Compound & Symmetry & Case & Method & Remark & Adsorption energy of atomic nitrogen at the GGA-RPBE level [eV] \\
\hline
Zr4TaC5 & I4/m & - & RPBE & - & -0.26 \\
Th2Co2In & Immm, orthorhombic & (001) surface & RPBE & - & -1.95 \\
ZnMnO2 & Pna21 & (100) surface & RPBE & - & 1.11 \\
ThU3C4 & Cmmm, orthorhombic & (010) surface & RPBE & - & -1.50 \\
Sr5In & Pnma, orthorhombic & (010) surface & RPBE & - & -1.10 \\
NpHfC2 & R-3m & (10-14) surface & RPBE & - & -0.95 \\
Mo3Ir & Pm-3n, cubic & slab: large & RPBE & −1.79 eV on another face & -1.56 \\
CaCoSi2 & Cmcm & (010) surface & RPBE & - & -0.84 \\
Sm2Sc2SnSiO & C2/m, monoclinic & (100) surface & RPBE & - & -0.96 \\
Li24MgZn7P4 & P3m1, trigonal & (0001) surface & RPBE & - & -0.60 \\
CaRhAl & Pnma & (101) surface & RPBE & - & -0.19 \\
SrThCu2Ge2N2 & P4mm, tetragonal & (111) surface & RPBE & - & 0.33 \\